When La3Si6N11 (#100) is calculated with r2SCAN, the shear modulus is 104 GPa, the Young's modulus is 258 GPa, the Poisson ratio is 0.24, the density is 4.87 g/cm³, the hydrostatic bulk modulus is 161 GPa and the universal anisotropy index is 0.19.